Computed values

Pb2BiVO6 in P4/mmm, under 4 GPa pressure
functional: PBEsol
remark: not the ground state
dilatation ΔV/V: -3.024 %

La2TiGaO6 in P4/mmm, under 5 GPa pressure
functional: PBEsol
dilatation ΔV/V: -2.403 %

Ga2AlBN4 in P3m1, under 4 GPa pressure
functional: PBEsol
dilatation ΔV/V: -1.781 %

4H-SiC, under 2.5 GPa pressure
functional: PBEsol
dilatation ΔV/V: -1.097 %

GeBi3InTe7 in P3m1, at 1 GPa
functional: rVV10
dilatation ΔV/V: -2.613 %

Bi2O2Te in R3m, under 6 GPa pressure
functional: rev-vdW-DF2
dilatation ΔV/V: -9.470 %

Bi3Sb2Te5 in R-3m, under 3 GPa pressure
functional: PBEsol
dilatation ΔV/V: -5.449 %

SrAl2PbO6 in P4/mmm, under 16 GPa pressure
functional: PBEsol
dilatation ΔV/V: -8.068 %

Ti3Co3Ge2Si in P-6, under 8 GPa pressure
functional: PBEsol
dilatation ΔV/V: -3.796 %

HfCo5NiGe6 in Cmm2, at 15 GPa
functional: r2SCAN
remark: doubtful: the cells may be in different spin or electronic states, so their differences needn't come from the stated change
dilatation ΔV/V: -7.645 %

Ba2BiNbO6 in P4/mmm, at 10 GPa
functional: r2SCAN
dilatation ΔV/V: -6.572 %

MgGeO2 in P4mm, at 6 GPa
functional: rev-vdW-DF2
dilatation ΔV/V: -18.18 %

Pd3In3Sn2 in R3m, at 2 GPa
functional: PBE
dilatation ΔV/V: -3.604 %

Ge3SnS2Te2 in P4/mmm, under 1.5 GPa pressure
functional: r2SCAN
dilatation ΔV/V: -2.428 %

FeAlO3 in R32, at 2 GPa
functional: PBEsol
dilatation ΔV/V: -0.934 %

Si8C7Ge in P3m1, under 1 GPa pressure
functional: rev-vdW-DF2
dilatation ΔV/V: -0.833 %

AgSbSe2 in P3m1, under 6 GPa pressure
functional: PBEsol
dilatation ΔV/V: -10.86 %

ScTaO4 in P-4m2, under 6 GPa pressure
functional: PBEsol
dilatation ΔV/V: -2.847 %

RhCo4Ni in P3m1, at 6 GPa
functional: PBEsol
dilatation ΔV/V: -2.357 %

ordered W0.375Mo0.625N in P-6m2, under 2 GPa pressure
functional: r2SCAN
dilatation ΔV/V: -0.524 %

NiClI in R3m, under 1 GPa pressure
functional: PBE+D3(BJ)
dilatation ΔV/V: -3.551 %

TiPtSe2Te2 in P-3m1, under 2 GPa pressure
functional: rev-vdW-DF2
dilatation ΔV/V: -3.879 %

PbTi2SnO6 in P4/mmm, under 6 GPa pressure
functional: r2SCAN
dilatation ΔV/V: -2.882 %

Y2CuO4 in I4/mmm, under 2 GPa pressure
functional: PBEsol
dilatation ΔV/V: -1.254 %